Computed values

| Formula | System | Theory | Remark | Vibrational frequency ν_min of He (lowest of 3 modes, fixed host) [cm^-1] | Partial-Hessian vibrational frequency (only the He atom displaced, middle of three modes) [cm^-1] | Highest of the three normal-mode frequencies of helium in a rigid host [cm^-1] |
|---|---|---|---|---|---|---|
| additional He atom in a-TaN | in one cell, at the most stable site, with nearby atoms N 2.38, N 2.52, N 2.53, N 2.58, Ta 2.64, N 2.67, N 2.70, Ta 2.77, Ta 2.87, Ta 3.02, Ta 3.12, Ta 3.12, Ta 3.18, Ta 3.35, Ta 3.36 Å away | DFT (r2SCAN) | a learned potential made the glass | 270 | 373 | 458 |
| additional He atom in a-WSi2 | in one cell, at the most stable site, with nearby atoms Si 2.50, Si 2.50, Si 2.58, Si 2.59, Si 2.61, Si 2.62, Si 2.62, W 2.94, W 2.95, W 3.32, W 3.32, W 3.52 Å away | DFT (r2SCAN) | a learned potential made the glass | 360 | 419 | 607 |
| an extra He atom in amorphous Ta2N | in one cell, at the most stable site, with nearby atoms Ta 1.98, N 2.37, Ta 2.50 Å away | DFT (r2SCAN) | a most stable site has a host atom moved to another place, and a lower one may have been missed; a learned potential made the glass | 325 | 449 | 636 |
| additional He atom in a-Ti42Si8N50 | one structural model, bottleneck (highest saddle) of the easiest percolating pathway, distances to Ti: 1.88, 1.96, 2.07 Å | DFT (r2SCAN) | a learned potential made the glass; no mode is imaginary here, as the unstable one also moves the host | 473 | 569 | 673 |